Simulation summary

Q: What does HSE06-D3(BJ)//r2SCAN+rVV10 with a CCSD(T) cluster correction give for the etch step (*Ge)2(*GeH)Ge(SH) + HCl(g) → (*Ge)2(*GeH)GeCl + H2S(g) (HCl replacing SH) on Ge(100)-(2×1) surface with one SH and one H per dimer (all SH on the same side of the dimer row) (the Ge atom with initial neighbours S 2.27 Å, Ge 2.45 Å, Ge 2.46 Å, Ge 2.51 Å, cleaving its 2.27 Å bond, 1.28 nm² slab cell) (remark: not checked against measurements)?
A: The E$_{ads}$ of the reactant (negative if bound) is -0.30 eV, the relative energy of the separated products (separated reactants = 0) is -0.14 eV, the relative energy of the adsorbed product state (separated reactants = 0) is -0.38 eV and the desorption energy E$_{des}$ of the volatile product is 0.24 eV.

Q: What does rev-vdW-DF2//r2SCAN+rVV10 give for the reaction ZrCp(NMe2)3 → Zr(C5H5)(NMe2)2* + NMe2* (dissociative adsorption) on bare, siloxane-bridged (0001) surface of α-quartz SiO$_2$ (in-plane supercell area of 1.44 nm²) (remark: not checked against measurements)?
A: The E$_{ads}$ before reaction (negative = bound) is -0.62 eV.

Task: estimate the RPBE//r2SCAN+rVV10 result for the etch step (*N)2(*NH)Si(OCH3) + HCl(g) → (*N)2(*NH)SiCl + CH3OH(g) (HCl replacing OCH3) on (0001) face of beta-Si$_3$N$_4$ carrying 6.0 NH$_2$ and 6.0 NH groups per square nanometer (simulation cell of 1.50 nm²) (remark: not checked against measurements; a proton is already shared or passed in the adsorbed state).
Answer: E$_{ads}$ of the reactant (negative if bound) -0.57 eV

Q: What does RPBE//r2SCAN+rVV10 give for the etch step H2O2(g) → H2O (near the surface, with no covalent bond to it) + O (on the site's own Si and its neighbour Si), with the surface's Si-Si (the named bond) parted (the first reaction of H2O2 near the Si-Si chain bond of (*Si)(*SiH)2SiF) on Si(110) with a monolayer of H (one on each outermost Si atom) (simulation cell of 1.25 nm²) (remark: not checked against measurements)?
A: The E$_{ads}$ of the reactant (negative if bound) is 0.08 eV and the energy of reaction (infinitely separated reactants to product) is -4.19 eV.

Task: estimate the rev-vdW-DF2//r2SCAN+rVV10 result for the reaction O-H* + Zr(NMe2)4 → O-Zr(NMe2)3* + HNMe2 (first ligand exchange) on amorphous HfO2 with 6.7 OH per nm² (1.19 nm² cell) (remark: not checked against measurements; one patch of a glass that a learned potential made).
Answer: reactant adsorption energy (negative if bound) -1.86 eV, reaction energy after desorption of the gaseous product, relative to the separated reactants -1.64 eV, reaction energy from separated reactants to separated products, best site found -2.00 eV, energy change from separated reactants to products still adsorbed on the surface -2.36 eV and energy of desorption of the gaseous product 0.72 eV